phosphorus monoxide (PO) [P-3m1]; r2SCAN+rVV10; density: 2.30 g/cm³; energy above competing phases: 621 meV/atom; cohesive energy: 4.09 eV/atom
LuN2V [R-3m]; r2SCAN; density: 9.64 g/cm³; energy above competing phases: 143 meV/atom; cohesive energy: 6.21 eV/atom; states at Fermi level: 0.34 per eV per atom
Nd2PbSe8Si2 [Cc]; r2SCAN+rVV10; density: 5.63 g/cm³; energy above competing phases: -20 meV/atom [experiment: Nd2PbSe8Si2 (trigonal, R-3c): density = 5.69 g/cm³ (calculated from X-ray cell)]
Cl7Fe2Fr [Aea2]; r2SCAN+U; density: 3.07 g/cm³; energy above competing phases: 23 meV/atom
GeN2Zn2 [Cm]; r2SCAN; density: 6.36 g/cm³; energy above competing phases: 49 meV/atom; cohesive energy: 3.50 eV/atom; states at Fermi level: 0.06 per eV per atom
N4P2SSi [P-3]; r2SCAN+rVV10; density: 2.78 g/cm³; energy above competing phases: 72 meV/atom; cohesive energy: 4.88 eV/atom
Co3Sn3As4 [P21/c]; r2SCAN+rVV10; density: 7.65 g/cm³; energy above competing phases: 59 meV/atom; cohesive energy: 3.89 eV/atom; states at Fermi level: 0.40 per eV per atom
O4PdSc2 [P2_1/c]; r2SCAN; density: 5.33 g/cm³; energy above competing phases: 67 meV/atom; cohesive energy: 6.22 eV/atom
Co3NiU5 [P3m1]; r2SCAN; density: 16.99 g/cm³; energy above competing phases: 108 meV/atom; cohesive energy: 5.22 eV/atom; states at Fermi level: 1.00 per eV per atom
Ba5Ta2W2O13 [Cmcm]; r2SCAN; density: 8.52 g/cm³; energy above competing phases: 122 meV/atom; cohesive energy: 6.48 eV/atom
Li4Pb3Ni3Nb2O16 [C2/m]; r2SCAN+U; density: 6.48 g/cm³; energy above competing phases: 57 meV/atom
Si3W7 [P4/nmm]; r2SCAN; density: 15.42 g/cm³; energy above competing phases: 3 meV/atom; cohesive energy: 7.12 eV/atom; states at Fermi level: 0.26 per eV per atom
AuCrSnTe5 [P2/m]; r2SCAN+rVV10; density: 7.31 g/cm³; energy above competing phases: 14 meV/atom; cohesive energy: 3.19 eV/atom; states at Fermi level: 0.26 per eV per atom
AgHg6InSi4O4F24 [P1]; r2SCAN; density: 7.05 g/cm³; energy above competing phases: 45 meV/atom; cohesive energy: 3.82 eV/atom
Pr4Pt7Ru [R-3m]; r2SCAN; density: 14.40 g/cm³; energy above competing phases: 43 meV/atom; states at Fermi level: 0.66 per eV per atom
Ga4Ge3 [I4/mmm]; r2SCAN; density: 5.84 g/cm³; energy above competing phases: 224 meV/atom; cohesive energy: 3.06 eV/atom; states at Fermi level: 0.26 per eV per atom